r²SCAN run on low-density a-InGaZnO4 (ρ = 4.75 g/cm³), O atom (bonded to 1 In and 2 Ga at 1.81 to 2.39 Å), defect-free, quenched sample 2 (remark: such values missed their lab check; a learned potential made the glass) finished: ¹⁷O NMR quadrupolar coupling parameter C_Q = 5.43 MHz, quadrupolar asymmetry = 0.66